DFT results

thermal ALD cycle Rh(CH2CHCH2)3/purge/O2/purge/H2/purge for Rh growth on Rh(211), doses: 10 Pa for 2 s then 100 Pa for 10 s then 100 Pa for 10 s, with 5 s purges by a mean-field microkinetic model on r²SCAN+rVV10//rev-vdW-DF2 (worse than guessing on published processes) (remark: this model missed its lab check; every site acts as a step edge in the model; the precursor already loosens a ligand as it lands; the model has no sink for the precursor's carbon, so any that stays limits growth; saturation is unsure, as dense layers rebuild the surface; the slab's lower magnetic state isn't used; self-limited growth) → net Rh atom uptake per ALD cycle at 100 °C 0.57 atoms/nm², net Rh atom uptake per ALD cycle at 300 °C 1.8 atoms/nm², net Rh atom uptake per ALD cycle at 400 °C 1.8 atoms/nm²
thermal ALD of RhSi on Si-terminated MnP-type RhSi(011) (axes b < a < c) from RhCp(CO)2, then SiH4, then H2, doses: 10 Pa for 2 s then 100 Pa for 10 s then 100 Pa for 10 s, with 5 s purges by a mean-field microkinetic model on optB88-vdW//rev-vdW-DF2 (worse than guessing on published processes) (remark: this model missed its lab check; the model has no sink for the precursor's carbon, so any that stays limits growth; self-limited growth) → net Rh atom uptake per ALD cycle at 400 °C 8.3 atoms/nm², net Si atom uptake per ALD cycle at 400 °C 11 atoms/nm²